Calculated properties

[rev-vdW-DF2 with HSE06 band edges] alpha-Si₃N₄, boron replacing silicon, Wyckoff 6c, CN = 4 (N), d_avg = 1.73 Å, μ_i = μ_i(elemental phase) (remark: not checked against measurements): formation energy with the Fermi level at midgap = 0.62 eV, defect charge state q (E_F at midgap) = -1 e
[rev-vdW-DF2 with HSE06 band edges] tungstenite (WS₂) (P6₃/mmc), germanium replacing sulfur, Δμ_i = 0 for all elements, relative to the elemental phases (remark: not checked against measurements): formation energy with the Fermi level at midgap = 3.13 eV, defect charge state q (E_F at midgap) = -1 e
[r2SCAN with HSE06 band edges] YAG (Al₅Y₃O₁₂) (Ia-3d), boron replacing oxygen, Δμ_i = 0 for all elements, relative to the elemental phases (remark: an unsure finite-size correction; not checked against measurements): formation energy with the Fermi level at midgap = 7.33 eV, defect charge state q (E_F at midgap) = 3 e
[rev-vdW-DF2 with HSE06 band edges] GeSi3 (P-4m2), Ba on Ge's site, an ordered alloy, with the pure elements as reservoirs (remark: not converged with the cell's size; not checked against measurements): formation energy with the Fermi level at midgap = 2.89 eV, defect charge state q (E_F at midgap) = 0.00 e